{"compound": "Al3CoRh2 (110)", "space_group": "P4/mmm", "system": "8.3 Å thick", "method": "MACE-MPA-0 (machine-learned potential)", "surface energy σ [J/m²]": 1.91}
{"compound": "RhPd4Ni4", "space_group": "I4/mmm", "system": "(110) surface, 11.2 Å film", "method": "GGA-PBEsol", "surface energy σ [J/m²]": 1.94}